First-principles data

When a neutral aluminum-on-phosphorus antisite in Zr6Al2P [P31m] (cell size N_atoms = 54) is calculated with LDA, the DOS within ~0.4 eV of E_F is 1.080 states/eV per atom.
When the Ir4RhAl5 (110) surface [P4/mmm] (8.5 Å slab) is calculated with PET-OMat-S (machine-learned potential), the surface formation energy is 1.82 J/m².
When mercury incorporated on the aluminum sublattice (next to 6 Al and 6 Nb) in HfNb7Al2C6 [P3m1] (with 25% mercury) is calculated with LDA, the DOS within ~0.4 eV of E_F is 0.284 states/eV per atom.
When a neutral tellurium-on-selenium antisite (site 2 of 2) in Ge5S2Se2Te [Cm] (cell size N_atoms = 30) is calculated with HSE06, the calculated largest spacing between adjacent energy levels near the Fermi level is 0.407 eV and the calculated HOMO-LUMO energy gap ΔE_HL is 0.407 eV.
We ran HSE06 on LiLaC2O6 [C2/c] and found that its calculated largest spacing between adjacent energy levels near the Fermi level is 6.896 eV and its calculated HOMO-LUMO energy gap ΔE_HL is 6.896 eV.
When the B2 USb (110) surface (13.0 Å slab) is calculated with rVV10, the work function φ is 4.02 eV.
We ran r²SCAN+rVV10 on a neutral fluorine vacancy in MgMnVP2O8F2 [P-1] (30-atom supercell, elemental reference states) and found that its defect formation energy is 4.96 eV.
When a neutral selenium-on-sulfur antisite (site 1 of 2) in Pb6S2SeTe3 [C2] (cell size N_atoms = 36) is calculated with PBEsol, the calculated largest spacing between adjacent energy levels near the Fermi level is 0.283 eV and the calculated HOMO-LUMO energy gap ΔE_HL is 0.283 eV.
We ran rev-vdW-DF2 on the VCu2 (10-10) surface [P6/mmm] (14.3 Å slab) and found that its DOS within ~0.2 eV of E_F is 0.815 states/eV per atom.
We ran PBEsol on the La4SbSe2S (110) surface [Imma] (15.2 Å slab) and found that its work function φ is 2.85 eV.
We ran HSE06 on FePd2Ni5 [C2/m] and found that its calculated band gap E_g is 0.00 eV.
We ran r2SCAN on TiMo11 [Cmmm] and found that its unit-cell edge length a is 4.455 angstrom, its b-axis lattice constant is 13.34 angstrom, its unit-cell parameter c is 6.305 angstrom, its theoretical density is 9.776 g/cm^3, its mean nearest-neighbour distance is 2.714 angstrom and its minimum nearest-neighbour distance is 2.706 angstrom.
When the (101) surface of Y5NiAu4 [P4/mmm] (3.4 Å film) is calculated with r²SCAN+rVV10, the work function φ is 3.58 eV.
When the Ti6PtTe2 (10-10) surface [P-62m] (6.2 Å slab) is calculated with r²SCAN+SOC, the DOS within ~0.2 eV of E_F is 1.478 states/eV per atom.
When a (110) film of Fr3Bi (about 10 Å thick, with Li for the outermost Fr) is calculated with HSE06, the calculated band gap E_g is 0.00 eV.
We ran HISS on the (001) surface of CaIrGa4 [Pmma] (13.8 Å film) and found that its work function φ is 3.34 eV.